gaseous Ni(PF3)3 (name: tris(trifluorophosphine)nickel) was studied in ωB97M-V//ωB97X-D3(BJ), where its P 3p weight in the excess-electron MO of the relaxed anion equals 63 %, its F 2p weight in the excess-electron MO of the relaxed anion equals 11 %, its fraction of the excess-electron orbital not spanned by the occupied free-atom shells at the anion equilibrium geometry equals 22 % and its root-mean-square (RMS) radius of the orbital occupied by the extra electron in the geometry-optimized anion equals 2.2 Å.

gaseous P(NH2) (name: amidophosphorus) was studied in ωB97M-V//ωB97X-D3(BJ), where its P 3p weight in the excess-electron MO of the relaxed anion equals 95 % and its root-mean-square (RMS) radius of the orbital occupied by the extra electron in the geometry-optimized anion equals 1.8 Å.